Computed values

Crystal & Theory & Log10 of the holes per cm³ & Acceptor level [eV] & Log10 of the solubility per cm³ & Supersaturation [eV] \\
\hline
Al-doped 4H-SiC (10^19.25 cm⁻³) grown at 2200 °C with an anion share of 0.8 & VASP (PBEsol) & 18.49 & 0.160 & 20.68 & -1.16 \\